Co2Fe6Pt (Immm) by r2SCAN => net magnetic moment 2.39 μB/atom
CrGa6La2 (Fm-3m) by r2SCAN (remark: not the ground state) => net magnetic moment 0.32 μB/atom
B20 iron monosilicide(001) surface, thickness t = 6.6 Å by PBEsol => net magnetic moment 0.33 μB/atom
Mn2Fe4CoNi5 (Pmm2) by HSE06 => net magnetic moment 2.01 μB/atom